Computed values

crystal  symmetry  system  theory  remark  E_form [eV]
Pb4CdS5  Immm  neutral lead-on-sulfur antisite defect (PbS) (site 1 of 3), 30-atom cell, chemical potentials of the pure elements  MS0  doubtful: it includes the strain energy of another functional's geometry  3.1
FeCo2PdNi4  P-4m2  neutral iron-on-palladium antisite defect (FePd), 32-atom cell, chemical potentials of the pure elements  PET-OMat-S (machine-learned potential)  -  -0.1
InGa2Al5P8  Pm  neutral aluminum-on-gallium antisite defect (AlGa) (site 1 of 2), 32-atom cell, chemical potentials of the pure elements  r2SCAN+rVV10  -  -0.5
In3Ga3AlSb7  Cm  neutral hydrogen in an interstitial position (H_i), 42-atom cell, chemical potentials of the pure elements  PET-OMat-S+D3(BJ) (machine-learned potential)  -  1.0